Calculated properties

Compound & Case & Theory & Remark & Initial-state Bader charge of Ru (no core hole) [e] & Atoms-in-molecules (AIM) charge on Ru with the core vacancy present and its charge counted [e] & Number of electrons gained by the adsorbate on core-hole formation from Bader analysis, which overestimates the charge transfer \\
\hline
(2×2) phase of fcc-site O on Pt(111) at 1/4 ML coverage & Ru atom (in C10H9Ru; bonded to 10 C, and to Pt of the surface) of the adsorbed product of the step RuCp2 → C10H9Ru* + H* (RuCp2 dissociates at a C-H bond of a ring), at a coverage of 0.94/nm² & r²SCAN on r²SCAN+rVV10 geometries & the program warned about the relaxation's electronic state; the product may have lower forms & 0.66 & 0.38 & 0.84 \\